Calculated properties

r2SCAN+D3(BJ) run on Nb2TaMo3W3 (Cm) (remark: doubtful: it includes the strain energy of another functional's geometry) finished: energy of mixing from Nb2TaW6 and Nb2TaMo6 in the C2/m structure = -1.406 meV/atom